Simulation summary

compound & case & functional & remark & nuclear quadrupole coupling constant C_Q of ⁷¹Ga [MHz] \\
\hline
am-InGaZnO$_4$ & Ga atom (bonded to 4 O; 3.32 Å from the defect) at an O vacancy holding two H (charge +2; as one H on metal and a hydroxyl; the missing O was bonded to 3 In and 1 Zn; nearest metals In at 1.8 Å, Zn at 2.0 Å, In at 2.4 Å, In at 2.6 Å and Ga at 3.5 Å) & HSE06 on r2SCAN geometries & such values missed their lab check; a learned potential made the glass; includes a lasting rearrangement of the glass; the sign means little, as η is near 1 & -15.5 \\